First-principles data

tetragonal polymorph of Hf0.5Zr0.5O2 (P42/nmc) with titanium replacing 12.5% of the host cations, -2% biaxial strain relative to the polar phase's (111) plane, lowest-energy orientation for this phase, one Hf14Zr14Ti4O64 SQS cell by DFT-LDA (remark: the same calculation in r2SCAN+rVV10 missed its lab check; the tetragonal cell is distorted, and is tetragonal only on average; linear only in small fields) -> mean static permittivity (at fixed strain) 44.4, static permittivity normal to the film (at fixed strain, with its fourfold axis at about 55° to the film's normal) 31.7, lowest principal static permittivity (at fixed strain) 21.0, middle principal static permittivity (at fixed strain) 37.0, highest principal static permittivity (at fixed strain) 75.2
anatase TiO2 with 1 La for Ti and 1 P for Ti in 16 formula units, lowest arrangement found, stress-free, space group P1, the ideal anatase cell's axes a ≤ b, single domain at 0 K and fixed strain by DFT-LDA (remark: the same calculation in r2SCAN+rVV10 missed its lab check; the cell is polar, so this may be a frozen ferroelectric's response) -> mean static permittivity 37.0, static permittivity along a 39.5, static permittivity along b 46.1, static permittivity along c 25.2
polar orthorhombic (Pca21) Hf0.5Zr0.5O2 with Eu on 12.5% of the cation sites and compensating vacancies on 3.12% of the O sites, stress-free, one quasi-random Hf14Zr14Eu4O62 cell by r2SCAN+rVV10 -> mean static permittivity (at fixed strain) 24.3, static permittivity along the long axis a (at fixed strain) 20.8, static permittivity along b (at fixed strain) 24.4, static permittivity along the polar axis c (at fixed strain) 27.7
ZrO2:Sn (Pca2₁, Sn on 6.25% of cation sites), (001) film, 0% biaxial strain, one Zr30Sn2O64 SQS by DFT (PBEsol) (remark: not checked against measurements) -> mean static permittivity (at fixed strain) 26.3, static permittivity normal to the film (at fixed strain) 28.3, mean optical permittivity 5.50, static permittivity along the long axis a (at fixed strain) 22.1, static permittivity along b (at fixed strain) 28.4, static permittivity along the polar axis c (at fixed strain) 28.3
Ga/F co-doped BaZrO3 perovskite (1 Ga replacing Zr and 1 F replacing O per 8 f.u.), minimum-energy configuration among those sampled, fully optimized, P4 symmetry, a ≤ b ≤ c in pseudocubic notation, monodomain, clamped-cell response at 0 K by r2SCAN+rVV10 with PBEsol's Born charges and ε∞ (remark: this method missed its lab check; functionals disagree on whether it's polar) -> mean static permittivity 40.5, static permittivity along a 38.9, static permittivity along b 38.9, static permittivity along c 43.6
polar orthorhombic (Pca21) Hf0.5Zr0.5O2 with Y on 6.25% of the cation sites and H on 3.12% of the anion sites, stress-free, Hf15Zr15Y2O62H2 SQS supercell, one configuration by r2SCAN+rVV10 -> mean static permittivity (at fixed strain) 22.7, static permittivity along the long axis a (at fixed strain) 19.6, static permittivity along b (at fixed strain) 23.9, static permittivity along the polar axis c (at fixed strain) 24.5
monoclinic (P21/c) HfO2 with Y on 12.5% of the cation sites and Mo on 6.25% of the cation sites, stress-free, one quasi-random Hf26Y4Mo2O64 cell by DFT-LDA -> mean static permittivity (at fixed strain) 19.0, lowest principal static permittivity (at fixed strain) 15.2, middle principal static permittivity (at fixed strain) 19.9, highest principal static permittivity (at fixed strain) 22.0
anatase TiO2 with 1 Gd for Ti and 1 F for O in 16 formula units, lowest arrangement found, stress-free, space group Pm, the ideal anatase cell's axes a ≤ b, single domain at 0 K and fixed strain by DFT (PBEsol) (remark: the same calculation in r2SCAN+rVV10 missed its lab check; functionals give different space groups; the cell is polar, so this may be a frozen ferroelectric's response) -> mean static permittivity 51.3, static permittivity along a 57.2, static permittivity along b 68.4, static permittivity along c 28.2